DFT results

| formula | symmetry | system | functional | remark | result |
|---|---|---|---|---|---|
| orthorhombic Co3Ru4W | No. 35 | at a pressure of 1.5 GPa | TASK | - | density of states within about 0.2 eV of the Fermi level 0.938 states/eV per atom; spin polarisation near the Fermi level -8.91 %; largest spin moment on one atom 1.527 μB |
| cubic SnAu4Ca | No. 216 | - | r2SCAN | - | density of states within about 0.2 eV of the Fermi level 0.209 states/eV per atom |
| monoclinic Pd5NiC2 | No. 5 | - | HSE06 | - | density of states within about 0.2 eV of the Fermi level 0.288 states/eV per atom |
| trigonal Al6CuCo3 | No. 156 | - | rMS-RPBEl | - | density of states within about 0.2 eV of the Fermi level 0.634 states/eV per atom |
| tetragonal Mg2Ca6CN | No. 123 | - | optPBE-vdW | - | density of states within about 0.2 eV of the Fermi level 0.917 states/eV per atom |
| tetragonal Ni4Nb3 | No. 139 | -1.5% isotropic strain within the (110) plane | r2SCAN | - | density of states within about 0.2 eV of the Fermi level 0.610 states/eV per atom; energy relative to the unstrained cell 7.828 meV/atom; mean in-plane stress, positive in tension -5.781 GPa |
| PtPdCd4 | P4/mmm | - | PBEsol | - | density of states within about 0.2 eV of the Fermi level 0.300 states/eV per atom |
| orthorhombic CeSi | No. 62 | -1.6% axial strain in the [010] direction | PBEsol+SOC | - | density of states within about 0.2 eV of the Fermi level 3.303 states/eV per atom; largest spin moment on one atom 0.363 μB; largest orbital moment on one atom, in size 0.284 μB |
| tetragonal PbSnCa2AsP | No. 99 | +3% isotropic strain within the (001) plane | rSCAN | - | density of states within about 0.2 eV of the Fermi level 0.247 states/eV per atom |
| rhombohedral Ga4AlSb3As2 | No. 160 | - | SCAN | - | density of states within about 0.2 eV of the Fermi level 0.029 states/eV per atom |
| orthorhombic Ni5PdCo | No. 44 | - | OFR2 | - | density of states within about 0.2 eV of the Fermi level 1.249 states/eV per atom; spin polarisation near the Fermi level -76.49 %; largest spin moment on one atom 1.860 μB |
| tetragonal Al2NiCoIr2Hf2 | No. 115 | +2% strain along the [100] axis, no transverse cell relaxation | r2SCAN | - | density of states within about 0.2 eV of the Fermi level 0.420 states/eV per atom; spin polarisation near the Fermi level 32.28 %; largest spin moment on one atom 1.446 μB; uniaxial stress, positive in tension 5.952 GPa |
| LaAu4Al3 | P4/mmm | - | r2SCAN+rVV10 | - | density of states within about 0.2 eV of the Fermi level 0.506 states/eV per atom |
| orthorhombic ZnTa2 | No. 69 | +1% axial strain in the [010] direction | LDA | - | density of states within about 0.2 eV of the Fermi level 0.813 states/eV per atom; mean Fermi velocity 4.448 10⁵ m/s |
| orthorhombic CuBa2O3 | No. 71 | +3.6% isotropic strain within the (001) plane | GAM | - | density of states within about 0.2 eV of the Fermi level 0.148 states/eV per atom; energy relative to the unstrained cell 14.31 meV/atom; mean in-plane stress, positive in tension 3.442 GPa |
| tetragonal Cu3AsTe4 | No. 121 | +1.5% [110]/[001] shear strain | rVV10 | - | density of states within about 0.2 eV of the Fermi level 0.392 states/eV per atom |
| tetragonal GaRh2Mn | No. 139 | in the VRh2Ga lattice | TASK | - | density of states within about 0.2 eV of the Fermi level 0.608 states/eV per atom; mean Fermi velocity 4.986 10⁵ m/s; spin polarisation near the Fermi level 26.12 %; largest spin moment on one atom 4.058 μB |
| Ti2CoPd3Ge3 | Amm2 | - | PBEsol | - | density of states within about 0.2 eV of the Fermi level 0.831 states/eV per atom; spin polarisation near the Fermi level 8.78 %; largest spin moment on one atom 1.050 μB |
| tetragonal LuB2C2 | No. 127 | - | WC | - | density of states within about 0.2 eV of the Fermi level 0.160 states/eV per atom |
| tetragonal Sn2RhNiLa | No. 129 | -3% isotropic strain within the (001) plane | MS1 | doubtful | density of states within about 0.2 eV of the Fermi level 0.460 states/eV per atom |
| tetragonal Ru2ZrN | No. 129 | - | LDA | - | density of states within about 0.2 eV of the Fermi level 1.043 states/eV per atom; largest spin moment on one atom 0.003 μB |
| B1 AmP | - | - | PBEsol | doubtful | density of states within about 0.2 eV of the Fermi level 1.583 states/eV per atom |
| tetragonal Au5MgP | No. 123 | - | PBEsol | - | density of states within about 0.2 eV of the Fermi level 0.334 states/eV per atom |
| Ba2Pt2Pd2As3 | I-4m2 | on the lattice of Ba2Pt2Pd2P3 | OFR2 | doubtful | density of states within about 0.2 eV of the Fermi level 0.401 states/eV per atom |